DFT results

With PET-OMAD-S (machine-learned potential), we obtain for K2MgCdAs2 [P-4m2] a VRH shear modulus G of 17.97 GPa, an E_VRH of 44.34 GPa, a C11 of 66.50 GPa, a C12 of 9.80 GPa, a C13 of 14.88 GPa and a C33 of 41.44 GPa.
With PBEsol, we obtain for InAl4P4N [R3m] a VRH shear modulus G of 30.46 GPa, an E_VRH of 82.05 GPa, a C11 of 120.1 GPa, a C12 of 80.99 GPa, a C13 of 54.11 GPa and a C33 of 188.5 GPa.
With MACE-MPA-0 (machine-learned potential), we obtain for Mg2ScCu [F-43m] a VRH shear modulus G of 30.53 GPa, an E_VRH of 77.59 GPa, a C11 of 80.84 GPa, a C12 of 44.19 GPa, a C44 of 42.98 GPa and a Poisson's ratio (Voigt–Reuss–Hill average) of 0.271.
Calculations on Ga2AlBAs4 [P3m1] with PBEsol yield a VRH shear modulus G of 45.69 GPa, an E_VRH of 114.8 GPa, a C11 of 137.3 GPa, a C12 of 48.78 GPa, a C13 of 36.30 GPa and a C33 of 192.0 GPa.
Calculations on Hg3ZnTe4 [I-42m] with PET-MAD-S 1.6 (machine-learned potential) yield a VRH shear modulus G of 15.10 GPa, an E_VRH of 40.38 GPa, a C11 of 53.13 GPa, a C12 of 35.41 GPa, a C13 of 35.85 GPa and a C33 of 52.16 GPa.
With r²SCAN, we obtain for GeSnO4 [P2/c] a VRH shear modulus G of 114.0 GPa, an E_VRH of 293.0 GPa, a Poisson's ratio (Voigt–Reuss–Hill average) of 0.286, an aggregate compressional wave velocity VP of 7.506 km/s and a vt (polycrystal) of 4.112 km/s.
Calculations on Hf3ZrC4 [Pm-3m] with PET-OMAD-S (machine-learned potential) yield a VRH shear modulus G of 152.9 GPa, an E_VRH of 373.3 GPa, a max. Γ phonon freq. (computed cell) of 554.0 1/cm, an alloy formation enthalpy from the Fm-3m parent compounds ZrC and HfC of 3.421 meV/atom, a Poisson's ratio (Voigt–Reuss–Hill average) of 0.221 and an aggregate compressional wave velocity VP of 6.139 km/s.
Calculations on Zr2W3Al [R-3m] with SevenNet-0 (machine-learned potential) yield a VRH shear modulus G of 47.24 GPa, an E_VRH of 130.8 GPa, a C11 of 284.3 GPa, a C12 of 189.1 GPa, a C13 of 136.2 GPa and a C33 of 238.2 GPa.
Calculations on AgCd2GaSe2S2 [Fmm2] with PBEsol yield a VRH shear modulus G of 17.99 GPa, an E_VRH of 49.09 GPa, a max. Γ phonon freq. (computed cell) of 317.6 1/cm, an alloy formation enthalpy from the I-42m parent compounds AgCd2GaS4 and AgCd2GaSe4 of 5.463 meV/atom, a Poisson's ratio (Voigt–Reuss–Hill average) of 0.364 and an aggregate compressional wave velocity VP of 3.984 km/s.
Calculations on In7As2Sb5 [R3m] with r²SCAN yield a VRH shear modulus G of 22.92 GPa, an E_VRH of 59.05 GPa, a C11 of 80.83 GPa, a C12 of 31.85 GPa, a C13 of 26.25 GPa and a C33 of 87.81 GPa.
With SevenNet-0 (machine-learned potential), we obtain for PbZrP2O8 [P-3m1] a VRH shear modulus G of 15.52 GPa, an E_VRH of 43.42 GPa, a C11 of 125.6 GPa, a C12 of 111.7 GPa, a C13 of 37.50 GPa and a C33 of 79.76 GPa.
Calculations on Ba2TiS2Se2 [I4/mmm] with PET-OMat-S (machine-learned potential) yield a VRH shear modulus G of 25.04 GPa, an E_VRH of 64.50 GPa, a C11 of 94.77 GPa, a C12 of 37.75 GPa, a C13 of 26.68 GPa and a C33 of 86.11 GPa.